r²SCAN + spin-orbit coupling gives Hf$_{2}$CoPt$_{9}$ in P4/mmm a Co orbital magnetic moment (spin quantization axis along c) of 0.053 μB.
r²SCAN + spin-orbit coupling predicts that FeCo$_{2}$RhN in P4/mmm has a Fe orbital magnetic moment (spin quantization axis along c) of 0.061 μB, a Co orbital magnetic moment (spin quantization axis along c) of 0.057 μB, a Rh orbital magnetic moment (spin quantization axis along c) of 0.098 μB and a μ$_{orb}$ of Fe (spins ∥ a) of 0.042 μB.
r²SCAN + spin-orbit coupling gives MnAgZn$_{4}$ in P4/mmm a Mn orbital magnetic moment (spin quantization axis along c) of 0.007 μB and a μ$_{orb}$ of Mn (spins ∥ a) of 0.008 μB.
r²SCAN + spin-orbit coupling predicts that MnFe$_{5}$Al$_{6}$ in Cmmm has an orbital moment μ$_{L}$ of Mn for b-axis magnetisation of 0.017 μB and a μ$_{orb}$ of Mn (spins ∥ a) of 0.018 μB.
r²SCAN + spin-orbit coupling gives CoPtGe in P2$_{1}$/m a local orbital moment on Co with [1 0 0.53] as the spin quantisation axis of 0.061 μB, a local orbital moment on Pt with [1 0 0.53] as the spin quantisation axis of 0.009 μB, a local orbital moment on Ge with [1 0 0.53] as the spin quantisation axis of 0.000 μB, a local orbital moment on Co with [1 0 −0.85] as the spin quantisation axis of 0.054 μB, a local orbital moment on Pt with [1 0 −0.85] as the spin quantisation axis of 0.013 μB and a local orbital moment on Ge with [1 0 −0.85] as the spin quantisation axis of 0.002 μB.
r²SCAN + spin-orbit coupling gives MnCoAl$_{5}$ in P4/mmm a Mn orbital magnetic moment (spin quantization axis along c) of 0.015 μB and a μ$_{orb}$ of Mn (spins ∥ a) of 0.013 μB.
r²SCAN + spin-orbit coupling gives Fe$_{2}$NbSe$_{3}$ in P2$_{1}$/m a local orbital moment on Nb with [1 0 −0.57] as the spin quantisation axis of -0.011 μB.
r²SCAN + spin-orbit coupling gives MnFe$_{2}$Ir in I4/mmm a Fe orbital magnetic moment (spin quantization axis along c) of 0.075 μB, a μ$_{orb}$ of Fe (spins ∥ a) of 0.084 μB and a μ$_{orb}$ of Ir (spins ∥ a) of 0.066 μB.
r²SCAN + spin-orbit coupling gives CrNi$_{2}$Pd in P4/mmm a Cr orbital magnetic moment (spin quantization axis along c) of 0.004 μB, a μ$_{orb}$ of Cr (spins ∥ a) of 0.006 μB and a μ$_{orb}$ of Pd (spins ∥ a) of 0.008 μB.
r²SCAN + spin-orbit coupling gives Fe$_{3}$GaN in Cmcm a μ$_{orb}$ of Ga (spins ∥ a) of -0.001 μB and an orbital moment μ$_{L}$ of Ga for b-axis magnetisation of -0.003 μB.
r²SCAN + spin-orbit coupling gives Ca$_{3}$Mn$_{2}$O$_{7}$ in I4/mmm a Mn orbital magnetic moment (spin quantization axis along c) of -0.016 μB and an orbital moment μ$_{L}$ of Mn with magnetisation parallel to [110] of -0.014 μB.
r²SCAN + spin-orbit coupling predicts that ScFe4Ga8 in I4/mmm has a Sc orbital magnetic moment (spin quantization axis along c) of -0.014 μB, a μ$_{orb}$ of Sc (spins ∥ a) of -0.011 μB and a μ$_{orb}$ of Fe (spins ∥ a) of 0.052 μB.
r²SCAN + spin-orbit coupling predicts that Hf2Co2Al in Immm has a Co orbital magnetic moment (spin quantization axis along c) of 0.025 μB.
r²SCAN + spin-orbit coupling predicts that Ni$_{6}$PdAl in P4/mmm has a Pd orbital magnetic moment (spin quantization axis along c) of 0.027 μB.
r²SCAN + spin-orbit coupling predicts that Fe3Rh2Ir3 in Pmmm has an orbital moment μ$_{L}$ of Rh for b-axis magnetisation of 0.012 μB.
r²SCAN + spin-orbit coupling gives MnPt$_{12}$Cu$_{3}$ in P4/mmm a Mn orbital magnetic moment (spin quantization axis along c) of 0.027 μB and a μ$_{orb}$ of Mn (spins ∥ a) of 0.030 μB.
r²SCAN + spin-orbit coupling predicts that Sr2MnSnO6 in P4/mmm has a Mn orbital magnetic moment (spin quantization axis along c) of -0.017 μB and a μ$_{orb}$ of Mn (spins ∥ a) of -0.016 μB.
r²SCAN + spin-orbit coupling predicts that Zn$_{2}$GaCr$_{3}$Se$_{8}$ in R-3m has a Cr orbital magnetic moment (spin quantization axis along c) of -0.002 μB and a μ$_{orb}$ of Cr (spins ∥ a) of -0.002 μB.
r²SCAN + spin-orbit coupling predicts that NiVSe4 in P2/m has a local orbital moment on Ni with [−0.47 0 1] as the spin quantisation axis of 0.023 μB, a local orbital moment on V with [−0.47 0 1] as the spin quantisation axis of -0.029 μB, a local orbital moment on Ni with [1 0 0.64] as the spin quantisation axis of 0.014 μB and a local orbital moment on V with [1 0 0.64] as the spin quantisation axis of -0.028 μB.
r²SCAN + spin-orbit coupling predicts that Ni$_{2}$PdGa in P4/mmm has a μ$_{orb}$ of Pd (spins ∥ a) of 0.008 μB.
r²SCAN + spin-orbit coupling predicts that CrPdAs in P-62m has a Cr orbital magnetic moment (spin quantization axis along c) of -0.012 μB and a μ$_{orb}$ of Cr (spins ∥ a) of -0.012 μB.
r²SCAN + spin-orbit coupling predicts that MnNi$_{14}$As in P4/mmm has a Mn orbital magnetic moment (spin quantization axis along c) of 0.015 μB and a μ$_{orb}$ of Mn (spins ∥ a) of 0.017 μB.
r²SCAN + spin-orbit coupling predicts that MnFeRhSi in F-43m has an orbital moment μ$_{L}$ of Mn with magnetisation parallel to [1 −1 1] of 0.019 μB, an orbital moment μ$_{L}$ of Fe with magnetisation parallel to [1 −1 1] of 0.011 μB, an orbital moment μ$_{L}$ of Mn with magnetisation parallel to [110] of 0.021 μB and an orbital moment μ$_{L}$ of Fe with magnetisation parallel to [110] of 0.016 μB.
r²SCAN + spin-orbit coupling predicts that Mn$_{3}$Rh$_{4}$Ge in I4/mmm has a Rh orbital magnetic moment (spin quantization axis along c) of 0.002 μB, a Ge orbital magnetic moment (spin quantization axis along c) of 0.002 μB, a μ$_{orb}$ of Rh (spins ∥ a) of 0.004 μB and a μ$_{orb}$ of Ge (spins ∥ a) of 0.002 μB.
r²SCAN + spin-orbit coupling predicts that CsRb$_{2}$PtO$_{4}$ in Immm has a μ$_{orb}$ of Pt (spins ∥ a) of -0.004 μB and a μ$_{orb}$ of O (spins ∥ a) of 0.029 μB.
r²SCAN + spin-orbit coupling gives FeNi$_{6}$Sn in P-6m2 a Fe orbital magnetic moment (spin quantization axis along c) of 0.055 μB and a μ$_{orb}$ of Fe (spins ∥ a) of 0.064 μB.
r²SCAN + spin-orbit coupling predicts that Ti3FeAl3Si2 in P-62m has a Fe orbital magnetic moment (spin quantization axis along c) of 0.029 μB and a μ$_{orb}$ of Fe (spins ∥ a) of 0.038 μB.
r²SCAN + spin-orbit coupling gives Nb2CrIr9 in P4/mmm a Nb orbital magnetic moment (spin quantization axis along c) of -0.010 μB and a μ$_{orb}$ of Nb (spins ∥ a) of -0.013 μB.
r²SCAN + spin-orbit coupling predicts that La2ZnMnO6 in R-3 has a Mn orbital magnetic moment (spin quantization axis along c) of -0.015 μB and a μ$_{orb}$ of Mn (spins ∥ a) of -0.013 μB.
r²SCAN + spin-orbit coupling gives RaMn$_{2}$F$_{6}$ in P-31m a Mn orbital magnetic moment (spin quantization axis along c) of 0.002 μB and an orbital moment μ$_{L}$ of Mn with magnetisation parallel to [1 −1 0] of 0.002 μB.
r²SCAN + spin-orbit coupling predicts that WFeRhPt in I-4m2 has a W orbital magnetic moment (spin quantization axis along c) of 0.035 μB, a Rh orbital magnetic moment (spin quantization axis along c) of -0.006 μB and a μ$_{orb}$ of W (spins ∥ a) of -0.004 μB.
r²SCAN + spin-orbit coupling gives CrNiRuRh in Pmmm an orbital moment μ$_{L}$ of Ru for b-axis magnetisation of 0.077 μB and an orbital moment μ$_{L}$ of Rh for b-axis magnetisation of 0.054 μB.